{"compound": "La₂Mn₃RhP₄", "space_group": "P-4m2", "method": "PBEsol+DMFT", "largest persistent d-electron local moment in the paramagnet [Bohr magnetons]": 0.600, "largest instantaneous d-shell magnetic moment [Bohr magnetons]": 1.990}
{"compound": "Mg₁₉Sn₂In₃", "space_group": "P1", "system": "middle impurity pair", "method": "HSE06", "remark": "doubtful: it includes the strain energy of another functional's geometry", "defect pairing energy (negative when pairing is favourable) [eV]": 0.005}
{"compound": "CaPdZn₁₁", "space_group": "P-1", "method": "PBEsol", "density of states within about 0.4 eV of the Fermi energy [states/eV per atom]": 0.325}
{"compound": "PtOF₂", "system": "chlorine atom occupying a fluorine lattice site (2-fold site) in a sheet, 1/16 substitution", "method": "r2SCAN+D3(BJ)-ATM", "remark": "doubtful: the cell isn't fully relaxed", "conduction band minimum below the vacuum level [eV]": 7.77}
{"compound": "zinc-blende ScN", "space_group": "F-43m", "expt.": "ScN (Fm-3m): Debye temperature = 721 K", "method": "PET-OMat-S (machine-learned potential)", "isotropic aggregate VP [km s⁻¹]": 7.819, "isotropic aggregate VS [km s⁻¹]": 3.831, "θD from elastic constants [K]": 523.3}
{"compound": "Sc5PtIn4", "space_group": "P4/mmm", "system": "(101) surface, 9.6 Å film", "method": "HSE12s", "remark": "doubtful: it includes the strain energy of another functional's geometry", "γ_surf [J/m2]": 1.30}
{"compound": "zircon-type GdVO₄", "system": "selenium atom occupying an oxygen lattice site, 1/24 substitution", "method": "r2SCAN", "calculated largest eigenvalue gap in the neighborhood of the Fermi level [eV]": 2.200, "calculated energy gap between occupied and unoccupied states [eV]": 2.200}
{"compound": "ordered Cs₀.₂₅Rb₀.₂₅K₀.₅SrBi", "space_group": "I4mm", "method": "HSE06", "hole effective mass (harmonic mean over directions) [mₑ]": 0.837, "energy relative to the composition-weighted average of RbKSr₂Bi₂ and CsKSr₂Bi₂ in their P4mm forms [meV per atom]": 0.218}
{"compound": "Y2AuZn5", "space_group": "P21/m", "system": "neutral Y-on-Au antisite, 32-atom cell", "method": "PBEsol", "density of states within about 0.4 eV of the Fermi energy [states/eV per atom]": 0.564}
{"compound": "Mg₃AlB₈", "space_group": "P6/mmm", "system": "neutral hydrogen interstitial, 48-atom cell, chemical potentials of the pure elements", "method": "r2SCAN", "defect formation energy [eV]": 0.81}
{"compound": "V₂MoSi", "space_group": "P4₂/mmc", "system": "hafnium atom occupying a vanadium lattice site, 1/16 substitution", "method": "r2SCAN", "unit-cell edge length a [Å]": 4.740, "c lattice constant [Å]": 4.865, "average bond length at the dopant site (14 nearest neighbors) [Å]": 2.830, "change in average atomic volume [%]": 1.831}
{"compound": "PdW₁₅", "space_group": "Cmmm", "system": "middle impurity pair", "method": "PET-MAD-S 1.6 (machine-learned potential)", "defect pairing energy (negative when pairing is favourable) [eV]": 0.138}
{"compound": "antiperovskite Ba₃SnO", "system": "germanium atom occupying a tin lattice site, 1/7 substitution", "method": "r2SCAN", "substitution energy E_sub [eV]": 0.74}
{"compound": "Sn₂Te₃", "space_group": "R-3m", "system": "two-dimensional structure, 1L", "method": "MS1", "calculated band gap [eV]": 0.00}
{"compound": "CsNaPH", "space_group": "P3m1", "system": "(11-20) facet, 5.1 Å thick film", "method": "optB86b-vdW", "conduction band minimum below the vacuum level [eV]": 1.89}
{"compound": "CaP₄", "space_group": "P2₁/c", "system": "neutral missing phosphorus atom (4-fold site), calcium-rich, 30 atoms/cell", "method": "PET-OMat-S (machine-learned potential)", "defect formation energy [eV]": 0.74}
{"compound": "GeSbTe", "space_group": "Pnna", "system": "two-dimensional structure, 2-layer slab", "method": "rev-vdW-DF2", "conduction band minimum below the vacuum level [eV]": 4.25}
{"compound": "Mg₃Y₃PdCuGa", "space_group": "P-6", "system": "cadmium atom occupying a copper lattice site, dopant: Cd, 16.7%", "method": "PBEsol", "density of states within about 0.4 eV of the Fermi energy [states/eV per atom]": 0.718}
{"compound": "In6CN2", "space_group": "P-1", "method": "OFR2", "density of states within about 0.4 eV of the Fermi energy [states/eV per atom]": 0.232}
{"compound": "ordered Hf₀.₅Zr₀.₅Pd₂In", "space_group": "P-6m2", "system": "neutral indium-on-palladium antisite defect (next to 3 Hf, 3 In, 4 Pd and 1 Zr), 32-atom supercell", "method": "rMS-RPBEl", "density of states within about 0.4 eV of the Fermi energy [states/eV per atom]": 0.512}
{"compound": "GaAl₅Sb₆", "space_group": "Pmm2", "system": "neutral missing antimony atom (site 4 of 4), 48-atom cell, chemical potentials of the pure elements", "method": "r2SCAN", "remark": "doubtful", "defect formation energy [eV]": 3.82}
{"compound": "Cs₂NbSeCl₅", "space_group": "I4mm", "system": "(100) facet, 10.9 Å thick film", "method": "HSE06", "calculated minimum vertical band gap [eV]": 2.733}
{"compound": "RhClI₂", "system": "tellurium atom occupying an iodine lattice site in a sheet, 1/16 substitution", "method": "HSE06", "remark": "doubtful", "E_vac − E_VBM [eV]": 6.57}
{"compound": "SrPt₄P₆", "space_group": "C2/c", "system": "arsenic atom occupying a phosphorus lattice site (site 3 of 3), 1/24 substitution", "method": "HSE06", "calculated largest eigenvalue gap in the neighborhood of the Fermi level [eV]": 0.794, "calculated energy gap between occupied and unoccupied states [eV]": 0.794}
{"compound": "LaNiCu₂", "space_group": "P-1", "system": "(001) facet, 18.0 Å thick film", "method": "SG4", "workfunction [eV]": 3.75}
{"compound": "CdMn₂Br₆", "system": "sulfur atom occupying a bromine lattice site in a sheet, 1/24 substitution", "method": "MACE-MPA-0 (machine-learned potential)", "substitution energy E_sub [eV]": 0.87}
{"compound": "ScTiNi", "space_group": "Pnma", "system": "(001) facet, 14.7 Å thick film", "method": "PBEsol", "workfunction [eV]": 3.08}
{"compound": "GeSbTe₃", "space_group": "P2₁/m", "method": "r2SCAN+rVV10", "ΔEf [eV atom⁻¹]": -0.06}
{"compound": "Ga2Al2PSbAs2", "space_group": "Pm", "method": "GFN1-xTB (tight binding)", "incompressibility [GPa]": 64}
{"compound": "Ra₂ScWO₆", "space_group": "Fm-3m", "system": "neutral missing radium atom, 40-atom cell, chemical potentials of the pure elements", "method": "PET-MAD-S 1.6 (machine-learned potential)", "defect formation energy [eV]": 3.11}
{"compound": "BaZn₂Sb₂", "space_group": "P-3m1", "method": "PET-OMAD-S (machine-learned potential)", "ΔEf [eV atom⁻¹]": -0.48}
{"compound": "ScZr₃N", "space_group": "Pm-3m", "system": "neutral missing zirconium atom, 35-atom supercell", "method": "PBEsol", "density of states within about 0.4 eV of the Fermi energy [states/eV per atom]": 0.936}